Within DFT-r2SCAN, YCoSi (P4/nmm) (remark: the magnetic order is undecided) is found to have a maximum local moment m_max of 0.10 μ_B, a saturation magnetic polarisation J_s of 0.06 T, a magnitude of the spin polarization at the Fermi level of 22 % and a FM stabilisation energy against the most favourable competing order of 2 meV per magnetic atom.

Within r2SCAN+U, AlCa₈O₁₆V₃ (P1̄, No. 2) (remark: the magnetic order is undecided) is found to have a maximum local moment m_max of 0.76 μ_B, a saturation magnetic polarisation J_s of 0.07 T and a FM stabilisation energy against the most favourable competing order of 0.0 meV per magnetic atom.

Within DFT-r2SCAN, AgCr₂F₇ (C2/c, No. 15) is found to have a maximum local moment m_max of 2.35 μ_B, a saturation magnetic polarisation J_s of 0.00 T and a FM stabilisation energy against the most favourable competing order of -8 meV per magnetic atom.

Ca5Si3 (P63/mcm) was studied in DFT-r2SCAN (remark: the magnetic order is undecided), where its maximum local moment m_max equals 0.13 μ_B, its saturation magnetic polarisation J_s equals 0.02 T, its magnitude of the spin polarization at the Fermi level equals 0.00 % and its FM stabilisation energy against the most favourable competing order equals 5 meV per magnetic atom.